Calculated properties

chalcopyrite AgInSe$_2$ (110) in I$\bar{4}$2d, #122, 13.1 Å thick layer by GGA-PBE → electron affinity 4.79 eV
ordered Zr$_{0.25}$Ti$_{0.75}$Si$_2$ in Cm, #8, Nb atom occupying a Ti lattice site (site 2 of 2), on 1 of 6 sublattice sites by GGA-PBEsol → N(E) within ~0.4 eV of E$_F$ 0.310 states/eV per atom
FeCo$_2$Pt$_3$ (010) in C2/m, #12, 7.6 Å thick layer by WC → N(E) within ~0.2 eV of E$_F$ 1.201 states/eV per atom, near-E$_F$ spin polarization -60.27 %, maximum spin magnetic moment on a single atom 3.284 Bohr magnetons
BaSrZrTiO$_6$ in Pmmm, #47 by SevenNet-0 (machine-learned potential) → bulk elastic modulus 160 GPa